Simulation summary

a free-standing (101) film of 6 cation layers cut from tetragonal (P42/nmc) Hf0.5Zr0.5O2 (indexed on a 3.6 × 3.6 × 5.2 Å cell, Hf and Zr in alternate planes, bare, doped with 1 Mg for Hf and 1 O vacancy per 45 Å² cell, dopants in the outermost cation layer) was studied in r2SCAN on r2SCAN+rVV10 geometries (remark: the same calculation in r2SCAN+rVV10 missed its lab check; the doped film is only metastable; includes the doped film's leaving its phase with the dopants in the middle), where its E_seg, energy with the dopant at the segregated site minus that with it at the film center equals -0.061 eV per Mg.
a free-standing (100) film of 6 cation layers cut from polar orthorhombic (Pca21) ZrO2 (polar axis c, 1×2 cell, bare, doped with 1 Mg for Zr and 1 O vacancy per 51 Å² cell, dopants in the second cation layer) was studied in LDA on r2SCAN+rVV10 geometries (remark: the same calculation in r2SCAN+rVV10 missed its lab check; the doped film is only metastable with the dopants in the middle; includes a rearrangement of a face with the dopants in the middle), where its E_seg, energy with the dopant at the segregated site minus that with it at the film center equals -0.823 eV per Mg.